Crystal & System & Method & Remark & Electronic energy of the product complex relative to the separated reactants [kJ/mol] \\
\hline
rupture of the Sn–N bond of Sn(OH)3-NHSn(OH)3 (a molecular model of the oxidised surface of tin nitride) by the HF2⁻ anion in water & pathway with the entering group first bound to the metal, at 1 M etchant with 3 more explicit waters & ωB97M-V/SMD//B3LYP-D4 & this method missed its lab check; includes the metal's uptake of water; the metal may hold too few waters; forms with a further bridge, which can be much lower, were left out & -264.2 \\
Ge–Ge bond cleavage in GeH(GeH3)(OH)-GeH3 (Ge cluster model) by H2O, assisted by NH3, in aqueous solution & 1 M etchant, 3 more waters treated explicitly, associative channel & ωB97M-V/SMD//B3LYP-D4 & this method missed its lab check & -32.7 \\
the aqueous cleavage of the Si-O bond of Si(OH)F2-OSi(OH)3 (a cluster model of SiO2) by HF with H3PO4 & 3 further explicit waters, etchant at 1 mol/L, its parts already together, associative path & ωB97M-V/SMD//B3LYP-D4 & this method missed its lab check & -47.9 \\
acid-assisted Si–F hydrolysis of Si(OH)3-F in water (acid: H3O⁺) & 1 M etchant, 6 more waters treated explicitly, associative channel & ωB97M-V/SMD//B3LYP-D4 & this method missed its lab check; probably too high, as the hydronium must stay beside the bond & -22.4 \\
Si-N bond breaking by H2PO4⁻ (aqueous, SiO_xN_y cluster model Si(OSiH3)3-NHSiH3) & 1 M etchant, 3 more waters treated explicitly, associative channel & ωB97M-V/SMD//B3LYP-D4 & this method missed its lab check & -76.3 \\
Hf–O bond cleavage in HfF3-OHf(OH)3 (a cluster model of HfO2) by HF2⁻ in aqueous solution & pathway with the entering group first bound to the metal, at 1 M etchant with 3 more explicit waters & ωB97M-V/SMD//B3LYP-D4 & this method missed its lab check; includes the metal's uptake of water; the metal may hold too few waters; forms with a further bridge, which can be much lower, were left out & -273.9 \\